Computed values

HSE06 gives orthorhombic OZn (Pbca) a calculated smallest direct gap of 2.533 eV. Experiment gives OZn (P63mc) a band gap of 3.2 eV (bulk). HISS gives monoclinic F8HfSn2 (C2/m) a calculated smallest direct gap of 5.591 eV and a hole mass (harmonic mean over directions) of 1.106 m_e. HISS+SOC predicts that tetragonal O6ScTaZr(100) surface (P42nm) (thickness t = 7.2 Å) has a calculated smallest direct gap of 5.959 eV. HSE06 gives monoclinic MgPbS2 (C2/m) a calculated smallest direct gap of 2.525 eV. HISS gives tetragonal S2SeTe2Zn5 (I-4m2) a calculated smallest direct gap of 2.310 eV. HSE06 predicts that tetragonal AlAsIn2Sb2 (I-4m2) has a calculated smallest direct gap of 0.723 eV. N12-SX gives the (11-20) surface of FrPbCO3F (P-6m2) (5.4 Å film) a calculated smallest direct gap of 5.057 eV. HSEsol predicts that rhombohedral BaO3Zr(10-10) surface (R-3c) (thickness t = 3.4 Å) has a calculated smallest direct gap of 4.996 eV. In the lab, bulk BaO3Zr (cubic perovskite, Pm-3m) shows a smallest direct gap of 5.3 eV (Γ-Γ). r2SCAN gives a sheet of Mo5S3Se7 (Cm) (2 layers) a calculated smallest direct gap of 1.564 eV. HSE12 gives monoclinic PbSSnTe(010) surface (P21/m) (thickness t = 6.5 Å) a calculated smallest direct gap of 1.262 eV. HSE06 gives rhombohedral Cd3MgSTe3(11-20) surface (R3m) (thickness t = 6.7 Å) a calculated smallest direct gap of 2.508 eV. MS2 predicts that tetragonal HfO4Zr(110) surface (I41/amd) (thickness t = 7.1 Å) has a calculated smallest direct gap of 3.574 eV. HSE06 gives trigonal KScSe2(11-20) surface (P-3m1) (thickness t = 13.7 Å) a calculated smallest direct gap of 2.445 eV. PBEsol gives the (11-20) surface of HgGa4P4Se (R3m) (7.8 Å film) a calculated smallest direct gap of 1.557 eV. PBEsol predicts that MgCdZnS3 (P63mc) has a calculated smallest direct gap of 1.659 eV. HSE06 gives the (010) surface of Ba2HgO2Br2 (C2/m) (8.5 Å film) a calculated smallest direct gap of 4.507 eV. r2SCAN gives cubic Cl6CsV (F-43m) a calculated smallest direct gap of 1.131 eV. HISS gives monoclinic Mg3S2Se(010) surface (Cc) (thickness t = 6.1 Å) a calculated smallest direct gap of 4.212 eV. HSE12 gives monoclinic KNaO2Zn(001) surface (C2/c) (thickness t = 6.7 Å) a calculated smallest direct gap of 3.357 eV. HSE06 predicts that monoclinic Cd4S3Se2Zn (Cm) has a calculated smallest direct gap of 1.815 eV. HISS predicts that the (110) surface of SrAuBiSe3 (P21/m) (10.8 Å film) has a calculated smallest direct gap of 1.185 eV. HSE12s predicts that a nanosheet of monoclinic ClSbSe (P21/m) (2L) has a calculated smallest direct gap of 1.773 eV. LDA gives monoclinic Ga2SSe2(010) surface (Cm) (thickness t = 5.6 Å) a calculated smallest direct gap of 1.689 eV. N12-SX gives tetragonal Ga2PoSe4(100) surface (I4/m) (thickness t = 7.5 Å) a calculated smallest direct gap of 2.380 eV.